Simulation summary

Calculations on the (010) surface of ScInS3 (Cmc21) (ending in S over InS) with r2SCAN+rVV10 yield a perpendicular relaxation of the outermost sulfur atoms away from the slab's central plane of -0.02 angstrom.
Calculations on the (10$\bar{1}$) surface plane of Ba$_{3}$P$_{4}$O$_{13}$ (#2) (Ba termination above Ba and O) with r2SCAN meta-GGA yield a perpendicular relaxation of the outermost barium atoms away from the slab's central plane of -0.28 angstrom.